Calculated properties

Formula & Space group & Case & Functional & Surface energy γ [J/m^2] \\
\hline
BaMg10Ag2 & #69 & (1 1 1) facet & DFT-r2SCAN & 0.7 \\
PbSeO4 & #14 & (0 2 1) facet & DFT-r2SCAN & 0.3 \\
Sc2NiAs & #11 & (1 0 -1) facet & r²SCAN+rVV10 & 1.3 \\
Pt5B2 & #15 & (2 0 -1) facet & DFT-r2SCAN & 1.5 \\
BaCdSe2 & #62 & (2 1 2) facet & r²SCAN+rVV10 & 0.6 \\
Y2Os3B5 & #5 & (1 0 0) facet & DFT-r2SCAN & 1.8 \\
Ca2Mn3O8 & #12 & (3 1 -1) facet & DFT-r2SCAN & 1.0 \\
Cd4ZnTe5 & I-4 & (120) surface & DFT-r2SCAN & 0.3 \\